Computed values

* initially bare β-Si3N4(10-10), after adsorbing 0.8 HBr per nm², 1.32 nm² cell: r2SCAN+rVV10 (remark: a rebuilt layer, which a real surface needn't reach) total number of ruptured back bonds in the cell 1
* hydroxylated α-Al2O3(1-102), with 4.1 terminal OH and 4.1 bridging OH per nm², after replacing 5.8 OH per nm² by F, simulation cell with a 1.22 nm² cross-section parallel to the surface: r2SCAN+rVV10 (remark: a rebuilt layer, which a real surface needn't reach; the starting surface has a lower form) total number of ruptured back bonds in the cell 5
* initially bare ZrN(100), after replacing 9.5 N per nm² by O, 0.84 nm² cell: r2SCAN+rVV10 total number of ruptured back bonds in the cell 0
* bixbyite-type Y₂O₃(111) prefluorinated with 3.1 F/nm² in bridge sites, after uptake of 1.0 HF/nm², simulation cell with a 1.94 nm² cross-section parallel to the surface: r2SCAN+rVV10 total number of ruptured back bonds in the cell 0
* initially bare hexagonal La₂O₃(0001) after adsorption of 3.3 HF per nm², simulation cell with a 1.20 nm² cross-section parallel to the surface: r2SCAN+rVV10 (remark: a rebuilt layer, which a real surface needn't reach) total number of ruptured back bonds in the cell 21